Simulation summary

- B4P2AsSb (Amm2): GGA-PBEsol longitudinal speed of sound in a polycrystal 8.145 km/s, transverse speed of sound in a polycrystal 5.177 km/s, elastic Debye temperature 711.0 K
- Zr$_3$SeTe$_5$ (P3m1, trigonal), biaxially strained by -1.6% in the (0001) plane: r²SCAN+rVV10 density of states within about 0.2 eV of the Fermi level 0.239 states/eV per atom
- LaCuPdAu intermetallic (Pmmm, orthorhombic): DFT-LDA energy of formation -0.29 eV/atom
- Ti$_2$VGe$_2$Si$_4$ (C222, orthorhombic): optPBE-vdW calculated band gap 0.00 eV
- TaNiAs (P63/mmc): r²SCAN elastic constant C33 245.1 GPa, elastic constant C44 84.76 GPa, Poisson's ratio (Hill average) 0.343, longitudinal speed of sound in a polycrystal 5.018 km/s, transverse speed of sound in a polycrystal 2.453 km/s, elastic Debye temperature 336.9 K
- ordered Cd$_{0.5}$Zn$_{0.5}$S (Pmn2$_1$, orthorhombic), using the CdZnSe$_2$ cell parameters: HSE calculated smallest direct gap 2.130 eV
- RhIn$_2$ intermetallic (Fm-3m, cubic): GGA-PBEsol (remark: without LO-TO splitting) top optical phonon 168 cm-1
- SrBaBr2 (R-3m): HSE energy of formation -1.66 eV/atom
- LaAg$_2$GeSi (I4mm, tetragonal): HISS calculated band gap 0.00 eV
- Au$_2$ZnSiO$_4$ (I-4, tetragonal), using the Ag$_2$ZnSiO$_4$ cell parameters: GGA-PBEsol (remark: without LO-TO splitting) top optical phonon 865 cm-1
- CrVO4-type indium vanadate: HSE calculated band gap 4.71 eV
- CdZn3Se4 (R3m), -1.2% biaxial strain in the (11-20) plane: r²SCAN (remark: without LO-TO splitting) top optical phonon 241 cm-1
- SrRuCoAs$_2$ (strontium ruthenium cobalt arsenide) (I-4m2, tetragonal): MACE-MPA-0 (machine-learned potential) (remark: without LO-TO splitting) top optical phonon 267 cm-1
- Mg$_3$TiAg$_4$ intermetallic (P4/mmm, tetragonal): HSE density of states within about 0.2 eV of the Fermi level 0.458 states/eV per atom, shear modulus (Hill average) 33.57 GPa, Young's modulus (Hill average) 87.65 GPa, elastic constant C11 139.6 GPa, elastic constant C12 24.62 GPa, elastic constant C13 63.21 GPa
- BaCoIn$_3$ intermetallic (Pm-3m, cubic): GGA-PBEsol energy of formation -0.28 eV/atom
- EuGe$_2$ (europium digermanide) (I4/mmm, tetragonal): r²SCAN volume 26.1 Å³/atom
- Lu$_3$GaSiGe$_3$O$_{14}$ (C2/m, monoclinic): SevenNet-0 (machine-learned potential) bulk modulus 212 GPa
- InSbNAs (R3m, rhombohedral): DFT-LDA energy of formation 0.30 eV/atom
- HfAu2 (I4/mmm), on the lattice of TiAu2: HSE density of states within about 0.2 eV of the Fermi level 0.297 states/eV per atom, mean Fermi velocity 3.307 10⁵ m/s
- PbGeSi$_4$ (P3m1, trigonal): GGA-PBEsol energy of formation 0.22 eV/atom
- CoPt$_2$NiSi$_2$ (cobalt platinum nickel silicide) (R3m, rhombohedral), biaxially strained by +0.75% in the (0001) plane: r²SCAN strain normal to the (0001) plane -1.123 %
- Au$_3$BiSe$_4$ (gold bismuth selenide) (C2/m, monoclinic): OFR2 density of states within about 0.2 eV of the Fermi level 0.277 states/eV per atom
- Al$_3$PAsSb (C222, orthorhombic), using the Ga$_3$PAsSb cell parameters: CAM-B3LYP calculated band gap 4.14 eV
- Ru$_3$Al intermetallic (Fm-3m, cubic): r²SCAN lowest optical phonon at the zone centre (negative if imaginary) 167.0 cm⁻¹
- La$_2$AlSi$_2$ (lanthanum aluminum silicide) (Immm, orthorhombic): r²SCAN electron-phonon coupling constant λ 0.677, electrons' mean free path at 300 K 3.840 nm
- VSCl (C2/m, monoclinic): rVV10 lowest optical phonon at the zone centre (negative if imaginary) 125.5 cm⁻¹
- KLuO$_2$ (potassium lutetium oxide) (P6$_3$/mmc, hexagonal): PBE0 calculated band gap 6.07 eV
- In$_3$P$_2$Sb (Cm, monoclinic): PET-OMAD-S (machine-learned potential) shear modulus (Hill average) 24.41 GPa, Young's modulus (Hill average) 63.61 GPa, Poisson's ratio (Hill average) 0.303, Vickers hardness (empirical estimate) 3.685 GPa, longitudinal speed of sound in a polycrystal 4.083 km/s, transverse speed of sound in a polycrystal 2.170 km/s
- LiRhS$_2$ (lithium rhodium sulfide) (P-3m1, trigonal), sheared by +4.5% between the [0001] and [1-100] axes: r²SCAN+D3(BJ) static permittivity 16.8
- La$_2$AgIn$_3$ intermetallic (P3m1, trigonal), under 1.5 GPa pressure: r²SCAN change in volume -2.492 %
- K$_2$LaYO$_4$ (potassium lanthanum yttrium oxide) (P2/m, monoclinic): BLYP (remark: doubtful) mean electron mass 0.77 m_e
- Fe2As2O7 (C2/m): PET-OMat-S (machine-learned potential) (remark: doubtful: it relaxed to a cell whose proportions differ from the given one's by over 8%) shear modulus (Hill average) 29.18 GPa, Young's modulus (Hill average) 80.14 GPa, Poisson's ratio (Hill average) 0.373, longitudinal speed of sound in a polycrystal 5.723 km/s, transverse speed of sound in a polycrystal 2.575 km/s, elastic Debye temperature 369.5 K